DFT results

crystal; space group; system; functional; remark; result
stibiocolumbite (NbSbO4); -; W-on-Nb substitution (W_{Nb}), growth conditions most conducive to defect formation; r2SCAN with HSE06 band edges; further charges may be stable; formation energy for E_F in the middle of the band gap -0.55 eV
strontium palladium gold germanide (Sr2PdAu3Ge4); P-4m2; -; r2SCAN meta-GGA; metallic, and in good metals electrons carry most of the heat; "Pugh's ductility index (B/G) 4.19; longitudinal sound velocity v_L 3.47 km s⁻¹; transverse wave speed c_T 1.47 km s⁻¹; Debye-averaged speed of sound 1.67 km s⁻¹; Debye temperature θ_D 180 K; minimum lattice thermal conductivity 0.47 W/(m K)"